| compound | symmetry | system | functional | remark | E<sub>form</sub> [eV] |
|---|---|---|---|---|---|
| KBiSe<sub>2</sub> | R3m | neutral missing Se atom (v<sub>Se</sub>) (site 2 of 2), 28 atoms per supercell, pure elements as reference | SevenNet-l3i5+D3(BJ) (machine-learned potential) | - | 1.9 |
| MgGa2SnN4 | Pm | neutral Mg vacancy, 32-atom cell, from the pure elements | AM05 | doubtful: it includes the strain energy of another functional's geometry | 6.5 |
| ScRhNi<sub>4</sub> | F-43m | neutral missing Rh atom (v<sub>Rh</sub>), 24 atoms per supercell, pure elements as reference | PET-OMat-S (machine-learned potential) | - | 1.6 |
| Ru<sub>2</sub>CuZn<sub>9</sub> | P4/mmm | neutral antisite Ru on the Zn sublattice (Ru<sub>Zn</sub>) (site 4 of 4), 48 atoms per supercell, pure elements as reference | PET-MAD-S 1.6 (machine-learned potential) | - | 0.4 |
| Ru<sub>2</sub>RhAl<sub>3</sub> | P-3m1 | neutral missing Al atom (v<sub>Al</sub>) (next to 2 Rh and 6 Ru), 36 atoms per supercell, pure elements as reference | r2SCAN+D3(BJ)-ATM | - | 4.8 |
| SrPt<sub>3</sub> | R-3m | neutral missing Pt atom (v<sub>Pt</sub>) (site 1 of 3), Sr-rich limit, 36-atom supercell | r2SCAN | - | 1.2 |
| Cd6SSe3Te2 | Cm | neutral Te vacancy (site 2 of 2), 24-atom cell, from the pure elements | PBEsol | - | 2.4 |
| HfV<sub>8</sub>W<sub>3</sub> | P3m1 | neutral missing W atom (Va<sub>W</sub>) (next to 3 Hf, 12 V and 1 W), 36 atoms per supercell, pure elements as reference | HSE06 | doubtful: it includes the strain energy of another functional's geometry | 6.7 |
| TlMnAsI<sub>6</sub> | P312 | neutral As interstitial (As<sub>i</sub>), 27 atoms per supercell, pure elements as reference | PBEsol | - | 0.9 |
| Fr2TlTaO4 | Imm2 | neutral Tl vacancy, 32-atom cell, from the pure elements | SCAN+rVV10 | doubtful: it includes the strain energy of another functional's geometry | 2.1 |
| Ti<sub>2</sub>Mo<sub>8</sub>Ge<sub>3</sub>Si<sub>3</sub> | P1 | neutral missing Si atom (v<sub>Si</sub>) (site 2 of 2), 32 atoms per supercell, pure elements as reference | r2SCAN | - | 3.2 |
| HfZrTi<sub>2</sub>N<sub>4</sub> | R-3m | neutral antisite Zr on the Ti sublattice (Zr<sub>Ti</sub>), 32 atoms per supercell, pure elements as reference | PBEsol | - | 0.1 |
| RhPt<sub>2</sub>B | Pmmn | neutral antisite Pt on the Rh sublattice (Pt<sub>Rh</sub>), 32 atoms per supercell, pure elements as reference | rev-vdW-DF2 | doubtful: it includes the strain energy of another functional's geometry | 0.1 |
| MgCu9In2 | C2/m | neutral Cu vacancy (site 2 of 3), 36-atom cell, from the pure elements | HSE06 | doubtful: it includes the strain energy of another functional's geometry | 0.8 |
| Cd<sub>6</sub>STe<sub>5</sub> | C222 | neutral missing Cd atom (v<sub>Cd</sub>) (next to 4 Te), 24 atoms per supercell, pure elements as reference | mBEEF | doubtful: it includes the strain energy of another functional's geometry | 3.0 |
| Hf<sub>4</sub>NiSi | P4/mcc | neutral antisite Hf on the Ni sublattice (Hf<sub>Ni</sub>), 24 atoms per supercell, pure elements as reference | MACE-MPA-0 (machine-learned potential) | - | 2.3 |
| Ba<sub>2</sub>TiSe<sub>4</sub> | P2<sub>1</sub>/m | neutral missing Se atom (v<sub>Se</sub>) (site 2 of 3), 28 atoms per supercell, pure elements as reference | MACE-MPA-0+D3(BJ) (machine-learned potential) | - | 3.3 |
| Zr<sub>4</sub>PtCu | P4/mmm | neutral missing Zr atom (v<sub>Zr</sub>) (14-fold site), 24 atoms per supercell, pure elements as reference | HSE06 | doubtful: it includes the strain energy of another functional's geometry | 3.5 |
| Ti4N | Pm-3m | neutral Ti interstitial, 35-atom cell, N-rich | MACE-MPA-0 (machine-learned potential) | - | 3.9 |
| RuOsSe<sub>4</sub> | P2/m | neutral missing Ru atom (v<sub>Ru</sub>), 24 atoms per supercell, pure elements as reference | HSE06 | doubtful: it includes the strain energy of another functional's geometry | 3.2 |
| SnGe<sub>13</sub> | Imm2 | neutral antisite Sn on the Ge sublattice (Sn<sub>Ge</sub>) (site 6 of 7), Ge-rich limit, 28-atom supercell | r2SCAN | - | 0.0 |
| Li2BaMnV2O8 | P-3 | neutral V-on-Li antisite, 42-atom cell, from the pure elements | r2SCAN | - | 2.3 |
| ordered WGe<sub>0.5</sub>Si<sub>1.5</sub> | P2<sub>1</sub>/m | neutral missing W atom (v<sub>W</sub>) (next to 2 Ge and 8 Si), 24 atoms per supercell, pure elements as reference | r2SCAN+SOC | doubtful: it includes the strain energy of another functional's geometry | 2.8 |
| TiAlN<sub>2</sub> | I-42d | neutral antisite Ti on the Al sublattice (Ti<sub>Al</sub>), 32 atoms per supercell, pure elements as reference | PBEsol | - | -0.9 |